* SrLuFe2O5 in P4/mmm: PBEsol (remark: without LO-TO splitting) top zone-centre optical mode 625 cm-1
* PdAuGa2 in P4/mmm: HSE03 (remark: without LO-TO splitting) top zone-centre optical mode 179 cm-1
* Ge4SSe2Te in P4/mmm: PBEsol (remark: without LO-TO splitting) top zone-centre optical mode 187 cm-1
* LaMnIn5 in P4/mmm: PET-OMat-S (machine-learned potential) (remark: without LO-TO splitting) top zone-centre optical mode 188 cm-1
* C4F12O5Sb2 in C2/c, at 4 GPa: r2SCAN+D3(BJ) (remark: without LO-TO splitting) top zone-centre optical mode 1665 cm-1
* SbGa3N2P2 in P3m1: MACE-MPA-0 (machine-learned potential) (remark: without LO-TO splitting) top zone-centre optical mode 531 cm-1
* Ga2AlSb2As in C222_1: PET-MAD-S 1.6 (machine-learned potential) (remark: without LO-TO splitting) top zone-centre optical mode 349 cm-1
* ReFeGe in P6_3/mmc: MACE-MPA-0 (machine-learned potential) (remark: without LO-TO splitting) top zone-centre optical mode 238 cm-1
* RuCu3Al6 in P3m1: SevenNet-0 (machine-learned potential) (remark: without LO-TO splitting) top zone-centre optical mode 358 cm-1
* Cs2TlRhCl6 in Fm-3m: PET-OMAD-S+D3(BJ) (machine-learned potential) (remark: without LO-TO splitting) top zone-centre optical mode 316 cm-1
* Co3Ni5 in I-4m2: PBEsol (remark: without LO-TO splitting) top zone-centre optical mode 288 cm-1
* InGa4P3Bi2 in R3m: MACE-MPA-0 (machine-learned potential) (remark: without LO-TO splitting) top zone-centre optical mode 349 cm-1
* KLaTi2O6 in Fm-3m: MACE-MPA-0 (machine-learned potential) (remark: without LO-TO splitting) top zone-centre optical mode 826 cm-1
* ScCuF6 in R-3m: SevenNet-0 (machine-learned potential) (remark: without LO-TO splitting) top zone-centre optical mode 552 cm-1
* TaPt4Al5 in P4/mmm: PET-OMat-S (machine-learned potential) (remark: without LO-TO splitting) top zone-centre optical mode 329 cm-1
* cesium tetrathioarsenate (Cs3AsS4) in I-43m: PET-MAD-S 1.6 (machine-learned potential) (remark: without LO-TO splitting) top zone-centre optical mode 371 cm-1
* Nb3Co2Cu in P4/mmm: HSE06 (remark: without LO-TO splitting) top zone-centre optical mode 238 cm-1
* Rh4NiAgZn6 in I4/mmm: MACE-MPA-0 (machine-learned potential) (remark: without LO-TO splitting) top zone-centre optical mode 219 cm-1
* Co3Pd4Ni in Pmm2: PBEsol (remark: without LO-TO splitting) top zone-centre optical mode 253 cm-1
* CdMg3O4 in Pmm2: PBEsol (remark: without LO-TO splitting) top zone-centre optical mode 565 cm-1
* TaZr2C in Cmmm: r2SCAN (remark: without LO-TO splitting) top zone-centre optical mode 685 cm-1
* C16H6N4O4 in P2_1, external pressure of 4.5 GPa: PET-OMAD-S+D3(BJ) (machine-learned potential) (remark: without LO-TO splitting) top zone-centre optical mode 3233 cm-1
* La2Rh4CoAs3 in P-4m2: MACE-MPA-0 (machine-learned potential) (remark: without LO-TO splitting) top zone-centre optical mode 224 cm-1
* Zn2SO4 in P2/c: MACE-MPA-0+D3(BJ) (machine-learned potential) (remark: without LO-TO splitting) top zone-centre optical mode 1057 cm-1